crystal & symmetry & system & theory & nearest-neighbour Zn–As distance, charge state +2 [Å] \\
\hline
Ga7AlAs8 & F-43m & interstitial Zn, an ordered alloy & HSE06 & 2.50 \\